When an In atom (bonded to 6 O; 3.83 Å from the defect) at an O vacancy holding one H (charge +1; as H on metal; the missing O was bonded to 2 In, 1 Ga and 1 Zn; nearest metals In at 2.1 Å, Ga at 2.1 Å, In at 2.2 Å, Zn at 2.4 Å and Zn at 3.4 Å) in amorphous oxide with a metal composition of In:Ga:Zn = 4:1:1 is calculated with r2SCAN meta-GGA (remark: such values missed their lab check, which had only other elements; a learned potential made the glass; the sign means little, as η is near 1), the C_Q(¹¹⁵In) is 213 MHz and the asymmetry parameter η of the electric field gradient tensor is 0.97.
We ran HSE06 on r²SCAN geometries on an In atom (bonded to 5 O and 1 H; to 5 O without the defect; 2.02 Å from the defect) at interstitial H (charge -1; as H on metal; nearest metals Ga at 1.8 Å, In at 2.0 Å, In at 2.7 Å, In at 3.0 Å and Ga at 3.0 Å) in amorphous oxide with a metal composition of In:Ga:Zn = 2:2:1 (remark: such values missed their lab check, which had only other elements; a learned potential made the glass; usually not the lowest form at this charge) and found that its C_Q(¹¹⁵In) is 240 MHz.
When an In atom (bonded to 5 O at 2.06 to 2.30 Å) in amorphous oxide with a metal composition of In:Ga:Zn = 3:2:1 (melt-quench model no. 2, without defects) is calculated with r²SCAN with semicore states (remark: such values missed their lab check, which had only other elements; a learned potential made the glass), the C_Q(¹¹⁵In) is 371 MHz.
When an In atom (bonded to 5 O at 2.08 to 2.22 Å) in a-InGaZnO4 at a low density of 5.24 g/cm³ (melt-quench model no. 8, without defects) is calculated with r²SCAN with semicore states (remark: such values missed their lab check, which had only other elements; a learned potential made the glass), the C_Q(¹¹⁵In) is 180 MHz.
When an In atom (bonded to 5 O; 3.88 Å from the defect) at an O vacancy holding one H (charge +1; as H on metal; the missing O was bonded to 1 In, 1 Ga and 1 Zn; nearest metals Ga at 1.7 Å, Zn at 1.9 Å, In at 2.9 Å, Zn at 3.5 Å and Ga at 3.5 Å) in amorphous In-Ga-Zn oxide (In:Ga:Zn = 1:2:1) is calculated with r2SCAN meta-GGA (remark: such values missed their lab check, which had only other elements; a learned potential made the glass; includes a lasting rearrangement of the glass), the C_Q(¹¹⁵In) is 226 MHz and the asymmetry parameter η of the electric field gradient tensor is 0.70.
When an In atom (bonded to 6 O; to 5 O without the defect; 2.54 Å from the defect) at interstitial H (charge -1; as a hydroxyl; nearest metals In at 2.5 Å, In at 2.7 Å, In at 2.7 Å, In at 2.7 Å and In at 2.8 Å) in amorphous indium-gallium oxide (3:1 In:Ga) is calculated with HSE06 on r²SCAN geometries (remark: such values missed their lab check, which had only other elements; a learned potential made the glass; it may ionize in a larger cell; metals trap two of the electrons, and in HSE06 such forms are almost never as stable as charge +1), the C_Q(¹¹⁵In) is -187 MHz.
We ran r2SCAN meta-GGA on an In atom (bonded to 5 O; to 6 O without the defect; 2.37 Å from the defect) at an O vacancy (charge 0; the missing O was bonded to 2 In and 2 Zn; nearest metals In at 2.0 Å, Zn at 2.0 Å, Zn at 2.1 Å, In at 2.4 Å and Zn at 3.4 Å) in amorphous indium-zinc oxide (1:2 In:Zn) (remark: such values missed their lab check, which had only other elements; a learned potential made the glass; it may ionize in a larger cell) and found that its C_Q(¹¹⁵In) is -269 MHz and its asymmetry parameter η of the electric field gradient tensor is 0.66.
When an In atom (bonded to 6 O at 2.05 to 2.39 Å) in amorphous In-Zn oxide (In:Zn = 2:1) (defect-free, quenched sample 1) is calculated with r²SCAN with semicore states (remark: such values missed their lab check, which had only other elements; a learned potential made the glass), the C_Q(¹¹⁵In) is -298 MHz.
We ran LAK on r²SCAN geometries on an In atom (with a share of the trapped electrons; neighbours O at 2.16, 2.17, 2.21 and 2.25 Å; nearest metal Zn at 2.62 Å; 2.85 Å from the defect) at interstitial H (charge -1; as a hydroxyl; nearest metals Zn at 2.4 Å, Zn at 2.4 Å, Zn at 2.6 Å, In at 2.9 Å and In at 3.0 Å) in amorphous oxide with a metal composition of In:Ga:Zn = 2:1:2 (remark: such values missed their lab check, which had only other elements; a learned potential made the glass; it may ionize in a larger cell; metals trap two of the electrons, and in HSE06 such forms are almost never as stable as charge +1; includes a lasting rearrangement of the glass) and found that its C_Q(¹¹⁵In) is -215 MHz and its asymmetry parameter η of the electric field gradient tensor is 0.51.
When an In atom (bonded to 6 O at 2.13 to 2.37 Å) in amorphous oxide with a metal composition of In:Ga:Zn = 5:1:3 (melt-quench model no. 1, without defects) is calculated with r²SCAN with semicore states (remark: such values missed their lab check, which had only other elements; a learned potential made the glass), the C_Q(¹¹⁵In) is 196 MHz.
We ran r2SCAN meta-GGA on an In atom (bonded to 5 O and 1 H; to 5 O without the defect; 2.04 Å from the defect) at interstitial H (charge -1; as H on metal; nearest metals In at 1.8 Å, In at 2.0 Å, In at 2.9 Å, In at 2.9 Å and In at 3.0 Å) in amorphous indium-zinc oxide (1:1 In:Zn) (remark: such values missed their lab check, which had only other elements; a learned potential made the glass; usually not the lowest form at this charge) and found that its C_Q(¹¹⁵In) is 167 MHz and its asymmetry parameter η of the electric field gradient tensor is 0.45.
When an In atom (with a share of the trapped electrons; neighbours O at 2.17, 2.19 and 2.24 Å; nearest metal Zn at 3.09 Å; 2.58 Å from the defect) at interstitial H (charge -1; as a hydroxyl; nearest metals Ga at 2.4 Å, In at 2.6 Å, In at 2.7 Å, Zn at 3.3 Å and In at 3.6 Å) in amorphous oxide with a metal composition of In:Ga:Zn = 3:1:2 is calculated with LAK on r²SCAN geometries (remark: such values missed their lab check, which had only other elements; a learned potential made the glass; it may ionize in a larger cell; metals trap two of the electrons, and in HSE06 such forms are almost never as stable as charge +1), the C_Q(¹¹⁵In) is -238 MHz and the asymmetry parameter η of the electric field gradient tensor is 0.55.
When an In atom (bonded to 5 O; to 6 O without the defect; 3.17 Å from the defect) at an O vacancy (charge +2; the missing O was bonded to 3 In; nearest metals In at 2.3 Å, In at 2.3 Å, In at 2.5 Å, In at 3.1 Å and In at 3.2 Å) in amorphous oxide with a metal composition of In:Ga:Zn = 10:1:1 is calculated with LAK on r²SCAN geometries (remark: such values missed their lab check, which had only other elements; a learned potential made the glass), the C_Q(¹¹⁵In) is 183 MHz.
When an In atom (with a share of the trapped electrons; neighbours O at 2.17, 2.18, 2.18 and 2.28 Å; nearest metal Zn at 2.86 Å; 1.93 Å from the defect) at an O vacancy (charge 0; the missing O was bonded to 2 In and 2 Zn; nearest metals Zn at 1.6 Å, Zn at 1.8 Å, In at 1.9 Å, In at 2.8 Å and Zn at 2.9 Å) in amorphous In-Zn oxide (In:Zn = 1:3) is calculated with r2SCAN meta-GGA (remark: such values missed their lab check, which had only other elements; a learned potential made the glass), the C_Q(¹¹⁵In) is -109 MHz and the asymmetry parameter η of the electric field gradient tensor is 0.84.
When an In atom (bonded to 5 O; to 6 O without the defect; 2.69 Å from the defect) at an O vacancy (charge 0; the missing O was bonded to 1 In, 1 Ga and 2 Zn; nearest metals Ga at 1.5 Å, Zn at 1.5 Å, Zn at 2.3 Å, In at 2.7 Å and Ga at 3.4 Å) in amorphous oxide with a metal composition of In:Ga:Zn = 1:3:2 is calculated with r2SCAN meta-GGA (remark: such values missed their lab check, which had only other elements; a learned potential made the glass), the C_Q(¹¹⁵In) is 311 MHz and the asymmetry parameter η of the electric field gradient tensor is 0.53.
When an In atom (bonded to 5 O; to 6 O without the defect; 2.85 Å from the defect) at an O vacancy holding one H (charge +1; as H on metal; the missing O was bonded to 4 In and 1 Zn; nearest metals Zn at 1.9 Å, In at 2.4 Å, In at 2.6 Å, In at 2.8 Å and In at 2.8 Å) in amorphous indium-zinc oxide (5:1 In:Zn) is calculated with HSE06 on r²SCAN geometries (remark: such values missed their lab check, which had only other elements; a learned potential made the glass), the C_Q(¹¹⁵In) is 227 MHz.